formula  symmetry  theory  r2SCAN electron-phonon coupling constant λ at a doping of 0.05 holes per atom  r2SCAN ω_ln for hole doping of 0.05 per atom [meV]  superconducting critical temperature T_c at a hole doping of 0.05 per atom (anisotropic theory, r2SCAN) [K]  superconducting critical temperature T_c at a hole concentration of 0.05 per atom in r2SCAN [K]
Cu2CdGeSe3S  Cm  r2SCAN  0.13  11.2  0.0  0.0
Hg4BeSe5  I-4, No. 82  r2SCAN  0.21  7.7  0.0  0.0